Calculations on the W interstitial (W_i) in 4H-carborundum (4H polytype, charge +1, spin 1/2, about C3v symmetry, nucleus: W with 6 C at 2.19 to 2.31 Å and 6 Si at 2.21 to 2.55 Å, part of the defect and with the most spin) with DD-PBE0 on HSE06 geometries (remark: transition-metal guests' couplings missed their lab check; the orbital term is left out, and may be large; the isotropic part lacks core polarization) yield a dipolar hyperfine constant T(¹⁸³W) (A∥ = A_iso + 2T) of 17.5 MHz. Calculations on Hf-site W (W_Hf) in monoclinic hafnium(IV) oxide (P2_1/c) (charge -2, spin 1, about C1 symmetry, nucleus: W with 6 O at 2.03 to 2.36 Å, part of the defect and with the most spin) with hybrid DFT (HSE06) (remark: transition-metal guests' couplings missed their lab check; this charge is never the stable one; the orbital term is left out, and may be large; the isotropic part lacks core polarization; in a test radical the isotropic part was over 25% off the all-electron value) yield a dipolar hyperfine constant T(¹⁸³W) (A∥ = A_iso + 2T) of 6.77 MHz.